Computed values

We ran PBEsol + non-self-consistent spin-orbit coupling on rescaled r2SCAN geometries on a free-standing 3.08 nm thick (100) film of Ag (space group Fm-3m) (15 atomic layers, 300 K, current along [011]) (remark: not checked against measurements) and found that its width-normalized ballistic conductance at ΔEF = -0.2 eV is 34.9 G₀/nm, its width-normalized ballistic conductance at ΔEF = -0.1 eV is 35.3 G₀/nm, its width-normalized ballistic conductance at ΔEF = +0.1 eV is 35.9 G₀/nm and its width-normalized ballistic conductance at ΔEF = +0.2 eV is 36.4 G₀/nm.
We ran harmonic transition-state theory on optB88-vdW//rev-vdW-DF2 on the reaction RhCp(CO)2* + H* → Rh(CO)2* + CpH* on Al/Rh-terminated RhAl(110) (remark: the same calculation in rev-vdW-DF2 missed its lab check on barriers; the saddle has no imaginary mode on a rigid slab; the saddle is only one stage's, and another may be higher; the barrier may be too low, as DFT didn't follow the whole path; DFT didn't follow the whole path) and found that its base-10 logarithm of the per-site forward rate constant in s⁻¹ at 200 °C and unit coverages is 1.5, its base-10 logarithm of the per-site forward rate constant in s⁻¹ at 300 °C and unit coverages is 3.5, its base-10 logarithm of the per-site forward rate constant in s⁻¹ at 400 °C and unit coverages is 4.9 and its log10 kb (s⁻¹ per site, unit coverages) at 300 °C is 1.0.
We ran LDA on wurtzite BeO with 50% Mg on the cation sublattice (zero stress, one Be24Mg24O48 special quasirandom structure (SQS)) (remark: not checked against measurements) and found that its vL along c at constant D is 9.08 km/s.
When the formation of GeF3(SiH3) and SiH4 from HF and GeF2(SiH3)2 in aqueous solution (in pure water, 1 M undissociated molecules, continuum solvation only) is calculated with PBE0-D3(BJ)/SMD//B3LYP-D4 (remark: checked against only a few measurements; the continuum hydrates HF too weakly), the G(products) − G(reactants) at 25 °C is -41.5 kJ/mol.
We ran r2SCAN-D4//ωB97X-D3(BJ) on the gas-phase ion-pair formation e⁻ + MgH(OEt) → Mg(OEt)⁺ + H⁻ + e⁻ (remark: not checked against measurements) and found that its thermodynamic energy threshold E_thr at 0 K is 9.49 eV.
We ran PW6B95-D3(BJ)//ωB97X-D3(BJ) on the product complex of the gas-phase ligand exchange TiCl4 + Al(CH3)3 → Ti(CH3)Cl3 + Al(CH3)2Cl (singlet) (remark: not checked against measurements) and found that its 298 K enthalpy referenced to the isolated reactants is -84.3 kJ/mol.
We ran rev-vdW-DF2//r2SCAN+rVV10 on adsorbed SOCl2 on the hydroxylated (-111) surface of monoclinic HfO2, with 2.3 terminal and 2.3 bridging OH groups per nm² (coverage 0.76 per nm², reacted: split into SOCl (on Hf and O) and Cl (on Hf), 1 S-Cl bond opened) (remark: not checked against measurements; other products may be lower) and found that its energy of reactive adsorption from the gas phase, negative for exothermic adsorption is -2.17 eV.
When antipolar o-ZrO2 (Pbca) with Ge substituted at 6.25% of the cation sites (zero stress, one Zr30Ge2O64 special quasirandom structure (SQS)) is calculated with LDA (remark: not checked against measurements), the calculated band-gap energy (counting any defect levels) is 3.30 eV.
When Ta(CH3O)2N* → Ta(CH3O)N* + CH3O* on the N-terminated ε-TaN(10-11) surface is calculated with r2SCAN+rVV10//rev-vdW-DF2 (remark: this method puts whole depositions too far uphill), the reaction energy for separately adsorbed reactants and products is 0.20 eV.
We ran r²SCAN on Cu substituting for Al at the Σ5 (310)[001] symmetric tilt grain boundary in CsCl-type RuAl (one solute atom per 0.84 nm²) (remark: not checked against measurements) and found that its Rice-Wang embrittlement energy per solute atom, signed negative for embrittlers and positive for cohesion enhancers, solute at its lowest-energy site on either fracture surface is 0.17 eV, its ΔW_sep (solute at its lowest-energy fracture-surface site) is 0.03 J m-2 and its surface segregation energy from a substitutional site in bulk RuAl, solute at its most stable site on either fracture surface (negative if bound) is -0.66 eV.
We ran PBEsol ΔSCF on r2SCAN+rVV10 geometries on a C atom (bonded to 3 H and N; one of 6 alike) of gaseous tris(dimethylamido)gallium (Ga(NMe2)3) (isolated molecular species) (remark: its lab check passed, but lacked some of these elements) and found that its binding energy Eb of the carbon 1s level with respect to the vacuum level on a scale anchored to one measured peak is 291.03 eV and its C 1s binding energy shift relative to C bonded to 4 H in gas-phase CH4 is 0.19 eV.
When the gas-phase dissociation HfCp2H2⁻ → HfCp2H⁻ + H is calculated with ωB97M-V//ωB97X-D3(BJ) (remark: not checked against measurements; a ground state's spin is unsure), the dissociation energy at 0 K is 3.27 eV.
We ran RPBE on r2SCAN+rVV10 geometries on single Ag atom on free-standing graphene with a C monovacancy whose 3 edge atoms are substituted by N (remark: not checked against measurements) and found that its energy barrier for passing through the monolayer from the landing site is 4.55 eV.
We ran r²SCAN on N on O's site in amorphous In-Ga-Zn oxide (In:Ga:Zn = 5:1:3) (at an O site originally bonded to Zn at 2.10 Å, In at 2.10 Å, In at 2.12 Å, In at 2.33 Å) (remark: a learned potential made the glass; not checked against measurements, and a related check on crystals missed; one site in one model) and found that its E(+/-) - E_VBM is 0.41 eV.
When the etch reaction LaF3(s) + HBr(g) → LaF2Br(g) + HF(g) of bulk LaF3 (space group P-3c1) is calculated with r2SCAN+rVV10, the overall reaction energy per atom removed is 4.48 eV.
When a hydroxyl's O at interstitial H (charge +1) in amorphous In-Ga-Zn oxide (In:Ga:Zn = 1:1:4) is calculated with LAK on r2SCAN geometries (remark: such values missed their lab check; a learned potential made the glass; some sites include a lasting rearrangement of the glass), the size of the quadrupole coupling C_Q of ¹⁷O (mean over the 3 sites where it's bonded to 3 Zn) is 5.22 MHz.
We ran LC-ωPBE-D3(BJ)/SMD//B3LYP-D4 on the aqueous Si(OSiH3)F2-OSiH3 + F⁻ reaction (Si–O cleavage, SiO2 cluster model) (3 extra explicit H2O, [etchant] = 1 M, associative pathway) (remark: this method missed its lab check) and found that its ΔG(TS4) vs. separated reactants (Si–O cleavage, 25 °C) is 42.5 kJ/mol and its ΔG of the product complex vs. separated reactants (25 °C) is 8.6 kJ/mol.
We ran HSE06 on a vacancy–P defect pair (V_Si–P_Si) in 4H-silicon carbide (4H polytype, charge -2, spin 1/2, on the hexagonal site of Si and the quasi-cubic site of Si, about C1 symmetry, nucleus: C with 4 Si at 1.87 to 1.91 Å, 2.93 Å from the atom with the most spin) and found that its isotropic HFCC for ¹³C is 17.1 MHz, its axial component b of the carbon-13 hyperfine tensor (A∥ = a + 2b) is 3.34 MHz, its Voronoi spin population of the atom is 0.031 electrons, its s-projected spin magnetization within the atom's PAW sphere is 0.003 electrons and its net p-electron spin within the atom's projector augmented-wave sphere is 0.017 electrons.
When In2O3 (Ia-3) with Sc on 6.25% of the In sites (1.9×10²¹ cm⁻³) (periodic array of neutral dopants, site beside 6 O, at the undoped r2SCAN lattice, site symmetry 2, no spin-orbit coupling) is calculated with TASK on r2SCAN geometries (remark: not checked against measurements; another form is close in energy, and other methods may prefer it), the mean position above Ev of the Sc d level in the conduction band is 6.32 eV, the onset of the Sc d band within the conduction band, measured from the valence band top is 5.89 eV, the maximum energy of the Sc d band within the conduction band (VBM = 0) is 6.97 eV, the Sc d-level filling in the conduction band is 0.0 % and the Sc-projected weight of the Sc d resonance in the conduction band is 63 %.
When dicobalt hexacarbonyl tert-butylacetylene adsorbed on Si0.5Ge0.5(100)-(2×1), with one H on each dimer atom (0.41 intact molecules per nm²) is calculated with HSE06-D3//r2SCAN+rVV10 (remark: not checked against measurements; one random arrangement of the alloy), the binding energy to the surface (negative if bound) is -0.73 eV.
We ran r2SCAN on r2SCAN+rVV10 geometries on one NH3 molecule in amorphous SiBCN with 8% H (modelled as Si28B24N54C8H10) (at one cell's lowest site, centred 1.88 Å from the nearest atom of the undisturbed glass, closest contact N to B 1.57 Å) (remark: not checked against measurements; the glass is a bond-switching model; for the intact gas, which may also react with the glass) and found that its solution energy E_sol (gas-phase reference, negative = bound) is -0.93 eV.
When C2H2* dissociation to 2 CH* on Ru(0001) is calculated with optB88-vdW//rev-vdW-DF2 (remark: not checked against measurements), the reaction energy for separately adsorbed reactants and products is -0.45 eV.
When I_i diffusion in scandium trialuminide (space group No. 221) (at rest I takes a site of Al and pushes that atom out, under 1 bar of I2, as if the solution stayed dilute and no compound formed) is calculated with r2SCAN + harmonic transition-state theory (remark: not checked against measurements; the small cell strains the interstitial, raising its energy; the small cell strains the saddle, raising its energy), the log10 permeability in atoms/(m·s) at 100 °C is -75.9, the log10 permeability in atoms/(m·s) at 400 °C is -34.3 and the log10 permeability in atoms/(m·s) at 800 °C is -14.9.
We ran r²SCAN on Bi on Ga's site in α-Ga2O3 (space group R-3c) and found that its nearest-neighbor Bi-O distance (charge state +2) is 2.05 angstrom, its Bi displacement from the ideal lattice site, charge state +2 is 0.01 angstrom, its nearest-neighbor Bi-O distance (charge state +1) is 2.13 angstrom, its Bi displacement from the ideal lattice site, charge state +1 is 0.14 angstrom, its nearest-neighbor Bi-O distance (charge state 0) is 2.20 angstrom and its Bi displacement from the ideal lattice site, charge state 0 is 0.28 angstrom.